At the PET-OMat-S (machine-learned potential) level, Mn2PdGe (space group P4/mmm) shows an E_form of -0.15 eV atom⁻¹. At the PBEsol level, Cu2MgSiS3Te (space group Cm) shows an E_form of -0.59 eV atom⁻¹. At the r2SCAN level, ordered Cs0.5Rb0.5MgCl3 (space group Fm-3m) shows an E_form of -2.24 eV atom⁻¹. According to optB88-vdW, BaHOI (space group P63mc) has an E_form of -2.17 eV atom⁻¹. At the r2SCAN level, titanium diselenide (space group P21/c) shows an E_form of -1.11 eV atom⁻¹. At the PET-OMAD-S (machine-learned potential) level, Pb7ZnTe8 (space group Pmmm) shows an E_form of -0.32 eV atom⁻¹. According to HSE06, YAgS2 (space group P2/m) has an E_form of -1.55 eV atom⁻¹. According to r2SCAN, Sc2Rh4ZnGa (space group P4/mmm) has an E_form of -0.95 eV atom⁻¹. At the PET-OMAD-S (machine-learned potential) level, SrSn2S3 (space group I4/mmm) shows an E_form of -1.04 eV atom⁻¹. According to AM05, HfNi6Ge (space group P-6m2) has an E_form of -0.35 eV atom⁻¹. At the HSE06 level, Mo5RhAl2 (space group P-4m2) (remark: doubtful: it includes the strain energy of another functional's geometry) shows an E_form of -0.22 eV atom⁻¹. According to PBEsol, K2AuH5 (space group I4mm) has an E_form of -0.21 eV atom⁻¹. According to optB86b-vdW, InB4PSbAs3 (space group P1) (remark: doubtful: it includes the strain energy of another functional's geometry) has an E_form of 0.15 eV atom⁻¹. At the SevenNet-0 (machine-learned potential) level, SmYO2Br2 (space group Imma) (remark: doubtful: it relaxed to a cell whose proportions differ from the given one's by over 8%) shows an E_form of -2.99 eV atom⁻¹. At the HSE06 level, LaPd2Ga (space group R-3m) shows an E_form of -1.00 eV atom⁻¹. At the r2SCAN level, Hf2Ge (space group I4/mcm) shows an E_form of -0.72 eV atom⁻¹. At the vdW-DF3-opt1 level, In2AlPTe3 (space group Cm) shows an E_form of -0.30 eV atom⁻¹. According to optB88-vdW, YAsO2F2 (space group P-4m2) has an E_form of -2.80 eV atom⁻¹. According to r2SCAN, hexagonal LiZnSb (space group P63mc) has an E_form of -0.46 eV atom⁻¹. According to PBEsol, RbLi7O4 (space group P-43m) has an E_form of -1.49 eV atom⁻¹. According to LDA, TiW2NbC2 (space group Pm) (remark: doubtful: it includes the strain energy of another functional's geometry) has an E_form of -0.44 eV atom⁻¹. At the HSE06 level, A15 Mo3Ge shows an E_form of -0.17 eV atom⁻¹. Experiment gives it a formation enthalpy of -21 kJ/mol. According to HSE06, YCuInGa4 (space group P4/mmm) (remark: doubtful: it includes the strain energy of another functional's geometry) has an E_form of -0.33 eV atom⁻¹. At the PBEsol level, Ba3Hf2TiO9 (space group P-3m1) shows an E_form of -3.36 eV atom⁻¹.